At the DFT (PBEsol) level, monoclinic La3Cu2Cd4 (C2/m) shows a formation enthalpy of -0.2 eV atom⁻¹.

At the HSE06 hybrid DFT level, MgZr3N (Pm-3m) shows a formation enthalpy of -0.8 eV atom⁻¹.

At the r2SCAN meta-GGA level, orthorhombic Mg4NiRhPd2Sb4 (I222) (remark: doubtful: it includes the strain energy of another functional's geometry) shows a formation enthalpy of -0.5 eV atom⁻¹.

According to MACE-MPA-0 (machine-learned potential), tetragonal Ag2ZnO4 (I4_1/a) has a formation enthalpy of -0.4 eV atom⁻¹.

According to HSE06 hybrid DFT, cubic RhCu (Pm-3m) (remark: doubtful: it includes the strain energy of another functional's geometry) has a formation enthalpy of 0.1 eV atom⁻¹.

According to r2SCAN meta-GGA, triclinic In2Ga2Sn3 (P-1) has a formation enthalpy of 0.1 eV atom⁻¹.

According to MACE-MPA-0 (machine-learned potential), orthorhombic MgSc5Mn3Ni3 (Imm2) has a formation enthalpy of -0.1 eV atom⁻¹.

At the TPSS level, monoclinic Sr2ScInTe4 (P2/m) (remark: doubtful: it includes the strain energy of another functional's geometry) shows a formation enthalpy of -1.3 eV atom⁻¹.

According to DFT (PBEsol), trigonal Zr3VC2P2 (P-3m1) has a formation enthalpy of -1.0 eV atom⁻¹.

At the DFT-LDA level, CaCoAuSi2 (I-4m2) (remark: doubtful: it includes the strain energy of another functional's geometry) shows a formation enthalpy of -0.5 eV atom⁻¹.

At the DFT-LDA level, trigonal Zr2PdCu3Al2 (P3m1) (remark: doubtful: it includes the strain energy of another functional's geometry) shows a formation enthalpy of -0.5 eV atom⁻¹.

At the rev-vdW-DF2 level, trigonal Li2SnBr6 (P-31m) shows a formation enthalpy of -1.3 eV atom⁻¹.